FeCo4Mn [P6/mmm] (ε_[0001] = -2.4%, uniaxial) was studied in PBEsol+SOC (remark: doubtful), where its net magnetic moment equals 0.09 μB per atom.

Within optPBE-vdW, Cu2Co [P-3m1] is found to have a net magnetic moment of 0.50 μB per atom.

Ta4TiCN4 [P3m1] was studied in PBEsol+SOC, where its net magnetic moment equals 0.06 μB per atom.

MoFe4 [Fmmm] was studied in DFT-LDA, where its net magnetic moment equals 1.69 μB per atom.